InGaZnO4 with an amorphous structure, O atom (bonded to 4 Zn; 3.79 Å from the defect) at an O vacancy holding one H (charge +1; as H on metal; the missing O was bonded to 2 In and 2 Zn; nearest metals In at 2.0 Å, Zn at 2.2 Å, Zn at 2.2 Å, In at 2.6 Å and Zn at 3.2 Å); r2SCAN (remark: not checked against measurements; a learned potential made the glass; without the cell's charged background, about 0.2 eV higher per unit of positive charge; with the core hole its sign may differ); initial-state O 1s binding energy relative to the average for oxygen in the defect-free film 0.42 eV; initial-state ΔBE(O 1s) vs. the same atom without the defect 0.20 eV